Computed values

compound	space group	system	theory	result
ThCo2P2	P4/nmm	(100) surface, 8.0 Å film	PBEsol	density of states within about 0.2 eV of the Fermi level 0.737 states/eV per atom; largest spin moment on one atom 0.000 μB
YPtPdIn	F-43m	-	PBEsol	density of states within about 0.2 eV of the Fermi level 0.473 states/eV per atom; mean Fermi velocity 7.083 10⁵ m/s; shear modulus (Hill average) 31.49 GPa; Young's modulus (Hill average) 87.40 GPa; elastic constant C11 155.1 GPa; elastic constant C12 117.2 GPa
Au2Mg4Pd(0001) surface	#166	film 14.6 angstroms in thickness	HSEsol	density of states within about 0.2 eV of the Fermi level 0.321 states/eV per atom
Ca2RhZn3	-	(10-10) film, about 9 Å thick (on the ordered crystal's own axes), with Sr for the outermost Ca	PBEsol	density of states within about 0.2 eV of the Fermi level 0.563 states/eV per atom